DFT results

| compound | space group | system | functional | electron work function [eV] |
|---|---|---|---|---|
| WNi3Zn2 | P4/mmm | (101) face, thickness t = 10.3 Å | r2SCAN | 4.42 |